Formula	Symmetry	System	Functional	Result
InP	-	(100) slab, around 14 Å in thickness	vdW-DF3-opt2	E_vac − E_CBM 4.45 eV
Mo3Rh	Pm-3n	-	SevenNet-0 (machine-learned potential)	volume per atom 15.5 A^3/atom
Ba6Ru2N6O	R-3	-	PBEsol	enthalpy of formation -0.82 eV per atom
LaNi2SbC	Cmcm	-	MACE-MPA-0 (machine-learned potential)	incompressibility 97 GPa